DFT results

Crystal  Symmetry  System  Functional  Result
Zr4NiGa  I422  -  DFT (r2SCAN)  lattice parameter a 6.711 angstrom; lattice constant c 5.143 angstrom; theoretical density 7.073 g/cm^3; average nearest-neighbor distance ⟨d$_{NN}$⟩ 2.748 angstrom; closest atom–atom distance 2.572 angstrom
ZrNi$_3$Zn$_2$(10-10) slab  P-3m1  3.6 Å film  r²SCAN+rVV10  work function 3.50 eV